DFT results

r2SCAN run on LaRu2P2 (space group I4/mmm), Sr substituting for La, 1 in 5 finished: substitution energy = 0.66 eV
PET-MAD-S 1.6+D3(BJ) (machine-learned potential) run on ordered MoSe1.5Te0.5 (space group P3m1, trigonal), substitutional Br impurity at the Se site (site 1 of 3), doped at 1 in 12, biaxially strained by -3% in the (0001) plane finished: substitution energy = 0.60 eV
PET-OMat-S+D3(BJ) (machine-learned potential) run on Ti2CO2 (space group I-4m2), N substituting for C, 1 in 5 finished: substitution energy = -2.70 eV
PET-OMAD-S (machine-learned potential) run on TaSSe (space group P3m1), As substituting for Se (site 4 of 4), 1 in 12 (remark: doubtful: it includes the strain energy of another functional's geometry) finished: substitution energy = 1.59 eV
PBE run on Ru3Re (space group P6_3/mmc, hexagonal), substitutional Mo impurity at the Re site, 1 of 6 replaced finished: substitution energy = 0.05 eV
PBEsol run on Ga3Al2As4Sb (space group Cm), Pb substituting for Ga (site 3 of 3), 1 in 9 (remark: doubtful) finished: substitution energy = 1.33 eV
RPBE run on Nb2PbSrO6 (space group P4/mmm, tetragonal), substitutional Bi impurity at the Pb site, 1 of 4 replaced (remark: doubtful: it includes the strain energy of another functional's geometry) finished: substitution energy = 2.12 eV
LDA run on CdSiN2 (space group R3m, rhombohedral), substitutional O impurity at the N site (4-fold site), 1 of 14 replaced (remark: doubtful: it includes the strain energy of another functional's geometry) finished: substitution energy = -3.09 eV